## Cd2Mn2SSe3 in P1
r²SCAN results
largest spin moment on one atom: 4.390 μB

## HfV2Te4 in Cm
GGA-PBEsol results
largest spin moment on one atom: 2.040 μB

## PbV2O6 in P-31m
r²SCAN results
density: 5.895 g/cm³
mean distance to the nearest neighbour: 1.940 Å
lattice constant a: 4.985 Å
lattice constant c: 5.302 Å
mean distance from the Pb site to its 6 nearest neighbours: 2.519 Å
experimental value: PbV2O6 (Pnma): density 5.88 g/cm³

## CaSnTeO6 in P312
HSE results
lattice constant a: 5.273 Å
lattice constant c: 5.041 Å
density: 5.232 g/cm³
mean distance to the nearest neighbour: 1.994 Å
shortest distance from Ca to its first shell of neighbours: 2.418 Å
longest distance from Ca to its first shell of neighbours: 2.418 Å

## CaCuO2 in P4/mmm
SCAN results
remark: doubtful: it includes the strain energy of another functional's geometry
energy of formation: -2.06 eV per atom

## Ga2Se3S2 in Cm
DFT-LDA results
volume: 22.0 Å³ per atom

## InRhF6 in R-3
HSE results
calculated smallest direct gap: 3.852 eV
hole mass (harmonic mean over directions): 4.719 m_e

## La3Cu in Pnma, (001) in-plane biaxial strain of -0.75%
r²SCAN results
volume: 31.3 Å³ per atom

## OsS2Cl12 in C2/m, at the lattice parameters of OsS2Br12
rVV10 results
net moment: 0.13 μB per atom

## Pd4Au5 in C2/m
SCAN results
density of states within about 0.2 eV of the Fermi level: 0.518 states/eV per atom

## Zn2V3MnO8 in R-3m, (0001) in-plane biaxial strain of -1.5%
GGA-PBEsol results
strain normal to the (0001) plane: 1.231 %

## Y4HfZr3O14 in R-3m, (0001) biaxial strain, ε_∥ = +3%, ε_⊥ = 0
vdW-DF-cx results
calculated band gap: 3.05 eV